Simulation summary

tetragonal CrRb₂Cl₂Br₂ (I4/mmm), ferromagnetic (101) sheets with alternating magnetization | PBEsol | theoretical density: 3.684 g/cm³ | ⟨dNN⟩: 2.763 Å